LAK on r²SCAN geometries run on InGaZnO4 (amorphous, low density, 4.75 g/cm³), Zn atom (neighbours O at 1.89, 1.92, 1.99 and 2.14 Å; nearest metal Zn at 2.73 Å; 2.5 Å from the defect) at an O vacancy holding two H (charge +1; as two H on metals; the missing O was bonded to 1 In and 3 Zn; nearest metals Zn at 1.8 Å, In at 2.0 Å, Zn at 2.1 Å, Zn at 3.0 Å and Zn at 3.1 Å) (remark: a learned potential made the glass; the structure isn't a minimum in HSE06; the isotropic part lacks core polarization; this form is never the stable one in HSE06) finished: isotropic ⁶⁷Zn hyperfine coupling constant = -9.7 MHz, ⁶⁷Zn HFC tensor principal value of least magnitude = -8.6 MHz, intermediate-magnitude principal component of the zinc-67 hyperfine interaction = -9.4 MHz, largest-magnitude principal component of the zinc-67 hyperfine interaction = -10.9 MHz